Simulation summary

PbGe (F4̄3m, No. 216) by MACE-MPA-0 (machine-learned potential) -> Hill-averaged shear modulus G_H 10.88 GPa, Young's modulus (Voigt–Reuss–Hill average) 29.09 GPa, single-crystal elastic constant C11 39.24 GPa, single-crystal elastic constant C12 25.04 GPa, single-crystal elastic constant C44 14.48 GPa, Poisson's ratio (Hill) 0.337
Co₈Sb₃As (P4mm, No. 99), without spin polarization by revPBE (remark: doubtful) -> density of states N(E) averaged over approximately E_F ± 0.4 eV 1.460 states/eV per atom
ScAuSi (P-6m2), -1.5% biaxial strain in the (0001) plane by DFT-r2SCAN -> elastic strain energy 8.331 meV/atom, direction-averaged in-plane stress σ_ip (positive for tension) -5.077 GPa
Al₂GaInSe₆ (Cm, No. 8) by DFT (LDA) -> mean atomic volume 26.4 Å³ per atom
AgAuPt₂ (P2/m, No. 10) by DFT (LDA) -> density of states N(E) averaged over approximately E_F ± 0.2 eV 0.472 states/eV per atom
NbTaK₂O₆ (P4/mmm, No. 123) by DFT-PBEsol -> mass density 5.896 g/cm^3, average nearest-neighbor distance 2.154 Å, unit-cell edge length a 3.981 Å, c 7.963 Å, minimum pair distance r_min around Nb sites 1.990 Å
Zr₂LaKO₆ (Pmm2, No. 25) by DFT-PBE (remark: doubtful) -> hole eff. mass (directional harmonic avg.) 1.905 mₑ
spinel In₂ZnO₄ (Fd3̄m, No. 227) by DFT-PBE -> mass density 6.425 g/cm^3, average nearest-neighbor distance 2.100 Å, unit-cell edge length a 9.054 Å, average In-site bond length (6 nearest neighbors) 2.209 Å
Ti4SeS7, sheet, -0.75% uniaxial strain along a shortest lattice vector by DFT-PBEsol -> thickness between the outermost atoms 3.058 Å
Li₃Fe₃Se₄ (Cm, No. 8), -1.5% biaxial strain parallel to (001) by DFT-PBEsol -> unit-cell edge length a 9.742 Å, b lattice parameter 9.280 Å, c 3.851 Å, mass density 4.814 g/cm^3, average nearest-neighbor distance 2.402 Å, shortest bond length from Fe to its first coordination sphere 2.361 Å
Al₂SrSi₂ (P3̄m1, No. 164), +1.5% biaxial strain parallel to (0001) by DFT-PBE -> lattice strain Δd/d_0 of the (0001) planes -0.850 %
HfTe₂, two-dimensional structure, isotropic in-plane strain of +3% by SCAN -> average in-plane stress (tensile positive) 1.592 N/m
Ga₉Ru₄MnHo₂ (I4/mmm, No. 139) by DFT-PBE -> formation energy per atom -0.42 eV per atom
MoWS₄ (P6̄m2, No. 187), applied [11̄00]–[0001] shear of +1.8% by GFN1-xTB (tight binding) (remark: doubtful: it relaxed to a cell whose proportions differ from the given one's by over 8%) -> m_e* 0.85 mₑ
Bi₃Al₂In (P3m1, No. 156) by rVV10 -> mass density 7.934 g/cm^3, average nearest-neighbor distance 3.122 Å, unit-cell edge length a 3.453 Å, c 16.13 Å, mean distance between the Bi site and its first-shell neighbors 3.470 Å
Y₆AlC₂Pb (P4/mmm, No. 123), -2% biaxial strain parallel to (001) by PET-OMat-S (machine-learned potential) -> elastic strain energy 12.05 meV/atom, direction-averaged in-plane stress σ_ip (positive for tension) -4.283 GPa